r²SCAN predicts that Ga2 N5 P1 Si2 Sr2 (P1, No. 1) (with the lattice vectors of Sr₂Al₂Si₂PN₅) has a lowest zone-center optical phonon frequency (negative if imaginary) of 101.0 cm-1, an average electronic part of the relative permittivity of 5.685 and a static refractive index n(0) averaged over directions of 2.384.

HSE03 gives C1 Ge4 Sn3 (P3m1, No. 156) (uniaxially strained by +1% along [0001]) a volume per atom of 24.2 Å3/atom.

PET-OMat-S (machine-learned potential) gives Ru4ZrGe3 (Im-3m) a volume per atom of 14.8 Å3/atom.

r2SCAN+SOC gives Al1 In1 Se3 (Cc, No. 9) a volume per atom of 27.7 Å3/atom.

r²SCAN gives MnCo2Sn (Fm-3m) an electronic DOS in a window of about ±0.2 eV centered on the Fermi energy of 0.434 states/eV per atom, an average vF of 4.862 10⁵ m/s, a spin polarization near EF of 17.65 % and a largest single-site spin moment (m_max) of 3.466 μB. In experiments on it, the ordered moment is 3.6 μB (L2_1, for Mn).

LDA predicts that AlTe (R-3m) has a calculated E_gap of 0.93 eV.

r²SCAN gives O8 Sn1 Sr1 V2 (P-3m1, No. 164) (-4.5% biaxial strain parallel to (11-20), zero out-of-plane strain) (remark: without LO-TO splitting) a highest-frequency Γ mode without LO–TO splitting of 1046 cm-1.

SevenNet-l3i5 (machine-learned potential) predicts that C5 Mo2 Si3 (R3m, No. 160) has an elastic constant C44 of 42.02 GPa, a polycrystalline Poisson's ratio ν (Hill average) of 0.350, a polycrystalline longitudinal sound velocity of 8.135 km s⁻¹, an isotropic aggregate VS of 3.906 km s⁻¹ and a Debye temperature (elastic) of 580.8 K.

r²SCAN gives Mg2Zn5S7 (R3m) a ΔHf of -1.18 eV per atom.

r²SCAN gives Ba3 Bi2 Fe1 O9 (P-3m1, No. 164) (+4.5% shear, axes [11-20] and [1-100]) (remark: without LO-TO splitting) a highest-frequency Γ mode without LO–TO splitting of 558 cm-1.

rVV10 gives Zr2SSeTe2 (Pm) a volume per atom of 28.1 Å3/atom.

PBEsol gives O1 Zr2 (P-3m1, No. 164) a volume per atom of 15.7 Å3/atom.

PBEsol predicts that Al1 B1 N2 (R3m, No. 160) has a calculated E_gap of 3.03 eV.

WC predicts that ordered Mg₀.₅Cd₀.₅Se₀.₅S₀.₅ (P1, No. 1) has an electron effective mass of 0.15 m₀.

GW (G₀W₀@PBE) gives ordered In₀.₅Al₀.₅YN₂ (I-4, No. 82) a calculated lowest direct band-gap energy E_dir of 2.665 eV.

PBEsol gives ordered CaSn₀.₅Ge₀.₅Se₂ (P2/m, No. 10) ((001) biaxial strain, ε = -2.25%) an E(ε) − E(0) of 6.807 meV per atom and an average in-plane normal stress (+ tensile, − compressive) of -1.976 GPa.

MGGAC gives Al1 Cd1 N3 Si1 (P2₁, No. 4) ((100) biaxial strain, ε = +1.5%) a calculated lowest direct band-gap energy E_dir of 3.514 eV.

PBEsol predicts that Au1 Cu1 N1 Ni2 (P4/mmm, No. 123) (remark: without LO-TO splitting) has a highest-frequency Γ mode without LO–TO splitting of 576 cm-1.

rVV10 gives Hf3 Te2 (I4/mmm, No. 139) (remark: without LO-TO splitting) a highest-frequency Γ mode without LO–TO splitting of 163 cm-1.

vdW-DF2 gives C1 N2 Nb3 V1 (Immm, No. 71) a ΔHf of -0.77 eV per atom.

PBEsol predicts that ordered ScTe₀.₅Se₀.₅ (P6₃/mmc, No. 194) has a volume per atom of 21.7 Å3/atom.

r²SCAN gives cubic Hf₃N₄ (remark: without LO-TO splitting) a highest-frequency Γ mode without LO–TO splitting of 711 cm-1.

PBEsol predicts that Ag3 Au1 Ni2 (P4/mmm, No. 123) has a ΔHf of 0.18 eV per atom.

r²SCAN predicts that O3 Sr1 (Aea2, No. 41) has a static dielectric constant ε0 of 9.0.